DFT results

Crystal & Space group & Theory & Calculated minimum direct band gap [eV] \\
\hline
orthorhombic Si$_2$CO$_6$ & C222 & mBJ & 8.376 \\